First-principles data

- MgHf2O5 (Cmcm), -1.6% uniaxial strain along [010]: LAK computed minimum direct energy gap 5.618 eV